crystal & space group & system & theory & remark & result \\
\hline
MnSe & P63mc & (10-10) surface & band alignment (HSE06, as a correction to r2SCAN+rVV10) & about 0.3 eV more on a face of like energy & minimum band offset relative to CdTe (HSE06) 0.54 eV; E$_{CBM}$ − E$_{CBM}$(CdTe) for the most stable facet in HSE06 0.54 eV \\
CaSnF6 & P42/m & (102) surface & band alignment (HSE06, as a correction to r2SCAN+rVV10) & - & minimum band offset relative to CdTe (HSE06) -0.08 eV; E$_v$(CdTe) − E$_v$ (HSE06, lowest-energy facet) 5.73 eV; E$_{CBM}$ − E$_{CBM}$(CdTe) for the most stable facet in HSE06 -0.08 eV \\
Mg$_2$SnSiP$_4$ & I$\bar{4}$ & (110)-oriented surface & band alignment (HSE06, as a correction to r2SCAN+rVV10) & - & minimum band offset relative to CdTe (HSE06) 0.23 eV; E$_v$(CdTe) − E$_v$ (HSE06, lowest-energy facet) 0.23 eV; E$_{CBM}$ − E$_{CBM}$(CdTe) for the most stable facet in HSE06 0.52 eV \\
Zn2TiO4 & I-42d & (110) surface & band alignment (HSE06, as a correction to r2SCAN+rVV10) & about 1.4 eV more on a face of like energy & minimum band offset relative to CdTe (HSE06) -0.25 eV; E$_{CBM}$ − E$_{CBM}$(CdTe) for the most stable facet in HSE06 -0.25 eV \\